Simulation summary

| Formula | Space group | System | Method | Remark | Result |
|---|---|---|---|---|---|
| VTaSnS₆ | P3̄1m | - | TM | not the ground state | density of states within about 0.4 eV of the Fermi energy 0.453 states/eV per atom; spin polarization P close to the Fermi level 54.37 %; maximum spin magnetic moment on a single atom 1.182 μB |
| Ga₂CoTi | Cmcm | - | PBEsol | - | heat of formation -0.46 eV atom⁻¹ |
| Mn₅Ge | R32 | - | PBEsol | not the ground state | net magnetization 0.30 μB per atom |
| V₅Se₄ | I4/m | lattice parameters set to Ta₅Se₄ values | r²SCAN | doubtful: this method may have relaxed the cell to another structure than the given one | density of states within about 0.2 eV of the Fermi energy 0.841 states/eV per atom |
| TiTa5NiPt | Pmm2 | - | PBEsol | - | cell volume per atom 16.2 A^3/atom |
| Cd₄SSe₂Te | P4̄m2 | - | r²SCAN | - | effective mass of electrons 0.10 mₑ |
| rosiaite (lead metaantimonate) | - | -0.75% [11̄00] uniaxial strain | LDA | - | calculated minimum direct energy gap 2.162 eV |
| Pb₃Al₂La₂Ge | P3m1 | uniaxial ε_[112̄0] = +1.6%, ε_⊥ = 0 | WC | - | density of states within about 0.2 eV of the Fermi energy 0.544 states/eV per atom |